DFT results

Crystal  Symmetry  Case  Theory  Volume [Å³/atom]
C$_4$MoSi$_2$Zr  P3m1  P3m1 order with 40% unlike pairs  DFT (PBEsol)  12.3
Cd$_2$Ge$_3$O$_8$  C2/m  -  DFT (PBEsol)  11.4
Se$_6$TiW$_2$  P$\bar{6}$m2  -  r2SCAN+rVV10  21.8
BaCuSe$_3$Sn  P2$_1$/m  +1% biaxial strain in the (010) plane  DFT (PBEsol)  26.5